formula, system, method, remark, result
"SiClF(ads) → SiF(ads) + Cl(ads) on NiSi(010) (Ni/Si termination, b < a < c)", -, RPBE//rev-vdW-DF2, the surface itself rearranges, energy barrier for the surface reaction from the adsorbed initial state 0.43 eV
reaction MoCp(CO)2(NO)* → Mo(CO)2(NO)* + (Cp)* on Mo(110) precovered with 1.7 (Cp) per nm², 1.75 nm² of surface per periodic cell, RPBE//rev-vdW-DF2, "an adsorbed state may be short-lived; it may split as it lands; the barrier may be too high, as the path starts above the reactants' lowest state", energy barrier for the surface reaction from the adsorbed initial state 3.23 eV
the reaction CH2CH* → CH2C* + H* on Si-terminated hexagonal MoSi2(10-11), -, RPBE//rev-vdW-DF2, -, energy barrier for the surface reaction from the adsorbed initial state 1.11 eV
the reaction Rh(C2H4)2(Cp)* → Rh(cyclo[CCHCHCHCH])(C2H4)2* + H* on Rh(111) precovered with 5.1 H per nm², 1.57 nm² cell, r2SCAN+rVV10//rev-vdW-DF2, the same calculation in rev-vdW-DF2 missed its lab check on clean surfaces' barriers; the slab's lower magnetic state isn't used, energy barrier for the surface reaction from the adsorbed initial state 0.62 eV; difference in gas-referenced transition-state energy between the covered and clean surfaces (covered − clean) 0.04 eV
the reaction SiHN(CH3)2* → N(CH3)2* + SiH* on Si-terminated NbSi2(10-12), -, RPBE//rev-vdW-DF2, "the barrier may be too low, as DFT didn't follow the whole path", energy barrier for the surface reaction from the adsorbed initial state 0.25 eV
the reaction CHC* → CH* + C* on Al/Sc-terminated Al3Sc(111) precovered with 13.8 Al per nm², 1.16 nm² cell, rev-vdW-DF2, "this method missed its lab check on clean surfaces' barriers; the barrier may be too high, as the path starts above the reactants' lowest state", "energy barrier for the surface reaction from the adsorbed initial state 0.92 eV; reverse barrier height, E_b,rev, from products at infinite separation on the surface 1.83 eV; difference in gas-referenced transition-state energy between the covered and clean surfaces (covered − clean) -0.29 eV"
the reaction CCHCHCC* → CHCHC* + C2* on Al-terminated RuAl(100), -, r2SCAN+rVV10//rev-vdW-DF2, the same calculation in rev-vdW-DF2 missed its lab check, energy barrier for the surface reaction from the adsorbed initial state 1.00 eV
SiFCH3* → CH3* + SiF* on Si-terminated PtSi(011) (lattice parameters b < a < c), -, RPBE//rev-vdW-DF2, -, energy barrier for the surface reaction from the adsorbed initial state 1.31 eV
decomposition of chemisorbed or physisorbed SiCl3 to surface-bound SiCl2 and Cl on Co/Si-terminated CoSi(100), -, r2SCAN+rVV10//rev-vdW-DF2, the same calculation in rev-vdW-DF2 missed its lab check; the slab's lower magnetic state isn't used, energy barrier for the surface reaction from the adsorbed initial state 0.09 eV
CH3CH(CH3)NCHCH3* → CH3CH(CH3)NCCH3* + H* on the Al-terminated θ-CuAl2(001) surface, -, optB88-vdW//rev-vdW-DF2, the same calculation in rev-vdW-DF2 missed its lab check, energy barrier for the surface reaction from the adsorbed initial state 1.08 eV; apparent activation energy relative to the gas-phase reactant -1.17 eV
decomposition of chemisorbed or physisorbed CH2CHCH to surface-bound CHCHCH and H on Al/Ir-terminated IrAl(110), -, RPBE//rev-vdW-DF2, -, energy barrier for the surface reaction from the adsorbed initial state 0.38 eV
the reaction SiBr2Cl2* → SiBr2Cl* + Cl* on Si-terminated C54-TiSi2(111), -, optB88-vdW//rev-vdW-DF2, the same calculation in rev-vdW-DF2 missed its lab check, energy barrier for the surface reaction from the adsorbed initial state 0.57 eV; apparent activation energy relative to the gas-phase reactant 0.01 eV
elementary step CH3NH* + * → CH2NH* + H* on Ru(10-15), -, r2SCAN+rVV10//rev-vdW-DF2, the same calculation in rev-vdW-DF2 missed its lab check, energy barrier for the surface reaction from the adsorbed initial state 0.46 eV
the reaction Cu(CH3C(O)CHC(CH2)O)* → Cu* + CH3C(O)CHC(CH2)O* on Cu(111), -, RPBE//rev-vdW-DF2, -, energy barrier for the surface reaction from the adsorbed initial state 0.69 eV
Ti(HCl)(NH2)Cl* dissociation into Ti(NH2)Cl* and HCl* on the N/Ti-terminated TiN(100) surface, -, optB88-vdW//rev-vdW-DF2, the same calculation in rev-vdW-DF2 missed its lab check; freeing the products takes more than this barrier; a reactant or product has no intact minimum; further bonds break past the saddle, energy barrier for the surface reaction from the adsorbed initial state 0.03 eV
reaction AlCl* → Al* + Cl* on the Al/Ni-terminated NiAl(110) surface, -, optB88-vdW//rev-vdW-DF2, the same calculation in rev-vdW-DF2 missed its lab check; the saddle has no imaginary mode on a rigid slab, energy barrier for the surface reaction from the adsorbed initial state 1.12 eV; apparent activation energy relative to the gas-phase reactant -1.14 eV
the reaction Rh(CH3CH(CH2)CH3)(CO)2* → Rh(CO)2* + CH3CH(CH2)CH3* on Al/Rh-terminated RhAl(110), -, RPBE//rev-vdW-DF2, -, energy barrier for the surface reaction from the adsorbed initial state 0.71 eV
reaction CpH* → (Cp)* + H* on Si-terminated MnP-type RhSi(011) (axes b < a < c), -, rev-vdW-DF2, this method missed its lab check, energy barrier for the surface reaction from the adsorbed initial state 1.07 eV; apparent activation energy relative to the gas-phase reactant -0.70 eV
the reaction Mo(NH2)Cl3* → Mo(HCl)(NH)Cl2* on Mo/N-terminated β-Mo2N(001), -, RPBE//rev-vdW-DF2, -, energy barrier for the surface reaction from the adsorbed initial state 2.54 eV
reaction NiO(Cp)* → NiO* + (Cp)* on Ni(111), -, optB88-vdW//rev-vdW-DF2, the same calculation in rev-vdW-DF2 missed its lab check, energy barrier for the surface reaction from the adsorbed initial state 0.49 eV
AlHI* → AlI* + H* on the Al-terminated Al3Ti(110) surface, -, r2SCAN+rVV10//rev-vdW-DF2, the same calculation in rev-vdW-DF2 missed its lab check, energy barrier for the surface reaction from the adsorbed initial state 0.41 eV
SiH2N(CH3)2(ads) → SiHN(CH3)2(ads) + H(ads) on Ni-terminated δ-Ni2Si(100) (axes b < a < c), -, optB88-vdW//rev-vdW-DF2, the same calculation in rev-vdW-DF2 missed its lab check, energy barrier for the surface reaction from the adsorbed initial state 0.27 eV
reaction Ti(CH3CH(CH2)CH3)I3* → Ti(CH3C(CH2)CH3)I3* + H* on Al-terminated γ-TiAl(110), -, RPBE//rev-vdW-DF2, further bonds break past the saddle, energy barrier for the surface reaction from the adsorbed initial state 1.34 eV
the reaction CHNH2* → NH2* + CH* on Ru/Si-terminated CsCl-type RuSi(110), -, RPBE//rev-vdW-DF2, -, energy barrier for the surface reaction from the adsorbed initial state 1.56 eV